Computed values

## LuSBr (Pmmn), As substituting for S, 1 in 8
SevenNet-l3i5+D3(BJ) (machine-learned potential) results
substitution energy E_sub: 2.99 eV

## Mg3Ta6O11 (P-3m1), Se substituting for O (next to 4 Ta), 1 in 22
r²SCAN+rVV10 results
substitution energy E_sub: 6.61 eV

## KB6 (Pm-3m), Se substituting for B, 1 in 24
PBEsol results
substitution energy E_sub: -0.14 eV

## barium vanadium oxide (Ba5V5O14) (P-3m1), phosphorus-on-vanadium substitution (site 2 of 3), substituted fraction x = 1/5
mBEEF results
remark: doubtful: it includes the strain energy of another functional's geometry
substitution energy E_sub: 2.36 eV

## CuInGe2O6 (R3), Cd substituting for Cu, 1 in 4
HSE06 results
remark: doubtful: it includes the strain energy of another functional's geometry
substitution energy E_sub: -0.31 eV

## CuSbSnS4 (Imma), phosphorus-on-antimony substitution, substituted fraction x = 1/4
HSE06 results
remark: doubtful: it includes the strain energy of another functional's geometry
substitution energy E_sub: 0.67 eV

## GeS2 (germanium(IV) sulfide) (P42/nmc), cobalt-on-germanium substitution, substituted fraction x = 1/8
rev-vdW-DF2 results
remark: doubtful
substitution energy E_sub: 1.22 eV

## niobium manganese sulfide (Nb3MnS6) (P6322), chromium-on-manganese substitution, substituted fraction x = 1/4
PBEsol results
substitution energy E_sub: -0.36 eV

## titanite-type CaGe2O5 (C2/c), vanadium-on-calcium substitution, substituted fraction x = 1/4
HSE06 results
substitution energy E_sub: 2.40 eV

## intermetallic NbPt3 (Pmmn), gold-on-platinum substitution (site 2 of 2), substituted fraction x = 1/24
HSE06 results
substitution energy E_sub: 0.95 eV

## As2Te3 (arsenic(III) telluride) (P-1), bismuth-on-arsenic substitution (3-fold site), substituted fraction x = 1/20
optB88-vdW results
substitution energy E_sub: -0.47 eV

## scandium zirconium telluride (ScZrTe) (P4/nmm), hafnium-on-scandium substitution, substituted fraction x = 1/8
PET-MAD-S 1.6 (machine-learned potential) results
substitution energy E_sub: 1.13 eV

## intermetallic NbCr4Ga (F-43m), silicon-on-gallium substitution, substituted fraction x = 1/4
r2SCAN results
substitution energy E_sub: -0.20 eV

## Nb6CN5 (P-6m2), tin-on-niobium substitution (site 1 of 3), substituted fraction x = 1/24
PET-OMat-S (machine-learned potential) results
substitution energy E_sub: 4.51 eV

## Ga4PSb3 (R3m), Mg substituting for Ga (site 1 of 4), 1 in 16
PBEsol results
substitution energy E_sub: 0.42 eV

## Y2La2Ge2O (I4/mmm), boron-on-oxygen substitution, substituted fraction x = 1/5
MACE-MPA-0 (machine-learned potential) results
substitution energy E_sub: 6.64 eV

## Al6P2As3Sb (P3m1), selenium-on-arsenic substitution (site 3 of 3), substituted fraction x = 1/12
SCAN+rVV10 results
remark: doubtful: it includes the strain energy of another functional's geometry
substitution energy E_sub: 0.61 eV

## VCo3 (Pm-3m), Ge substituting for V, 1 in 8
LDA results
substitution energy E_sub: 0.34 eV

## rock-salt barium monoxide, rubidium-on-barium substitution, substituted fraction x = 1/27
PET-OMat-S (machine-learned potential) results
substitution energy E_sub: 2.57 eV

## HgCdSeTe (P-4m2), sulfur-on-tellurium substitution (next to 4 Hg), substituted fraction x = 1/8
PET-OMat-S (machine-learned potential) results
substitution energy E_sub: 0.12 eV

## MgCN2 (magnesium cyanamide) (R-3m), nickel-on-magnesium substitution, substituted fraction x = 1/16
PET-OMat-S (machine-learned potential) results
substitution energy E_sub: 3.80 eV

## strontium calcium tungsten nitride (Sr2CaWN4) (Pmn21), niobium-on-tungsten substitution, substituted fraction x = 1/4
MACE-MPA-0 (machine-learned potential) results
substitution energy E_sub: 0.21 eV

## Al3In3P2As4 (P3m1), germanium-on-phosphorus substitution (next to 4 Al), substituted fraction x = 1/6
HSE06 results
remark: doubtful: it includes the strain energy of another functional's geometry
substitution energy E_sub: 2.21 eV

## chalcopyrite CdSiAs2 (I-42d), Nb substituting for Cd, 1 in 10
PBEsol results
substitution energy E_sub: 2.05 eV

## Mo2CSi (P-6m2), niobium-on-molybdenum substitution, substituted fraction x = 1/18
vdW-DF3-opt2 results
remark: doubtful: it includes the strain energy of another functional's geometry
substitution energy E_sub: -0.25 eV

## NaSeAsS (Cc), magnesium-on-sodium substitution, substituted fraction x = 1/8
r2SCAN results
substitution energy E_sub: 0.00 eV

## scandium aluminum germanide (ScAlGe) (I4/mmm), silicon-on-germanium substitution, substituted fraction x = 1/10
BEEF-vdW results
remark: doubtful: it includes the strain energy of another functional's geometry
substitution energy E_sub: 0.02 eV

## Sr2Ca2SbBiO (I4mm), As substituting for Bi, 1 in 5
PET-OMat-S (machine-learned potential) results
substitution energy E_sub: -0.59 eV

## CuAl2-type dichromium boride, sulfur-on-boron substitution, substituted fraction x = 1/8
LDA results
remark: doubtful: it includes the strain energy of another functional's geometry
substitution energy E_sub: 0.58 eV

## Hg5S2Te3 (I-4m2), arsenic-on-sulfur substitution, substituted fraction x = 1/10
LDA results
remark: doubtful: it includes the strain energy of another functional's geometry
substitution energy E_sub: 1.22 eV

## two-layer pseudowollastonite (calcium metasilicate), tin-on-silicon substitution (site 1 of 2), substituted fraction x = 1/6
HSE06 results
substitution energy E_sub: 5.81 eV

## ytterbium nickel antimonide (YbNiSb) (F-43m), aluminum-on-nickel substitution, substituted fraction x = 1/8
optB88-vdW results
remark: doubtful: it includes the strain energy of another functional's geometry
substitution energy E_sub: 0.14 eV